TiAl (P-6m2) by EAM (force field) → volume 16.6 Å³ per atom
rutile SnO2 (P42/mnm), -1.5% biaxial strain in the (001) plane by rigid-ion Morse (force field) (remark: without LO-TO splitting) → highest phonon wavenumber at q = 0 (without LO–TO splitting) 893 cm^-1; vs experimental value: unstrained SnO2 (rutile, P42/mnm): highest zone-centre phonon = 776 cm⁻¹ (single crystal, B2g, Raman)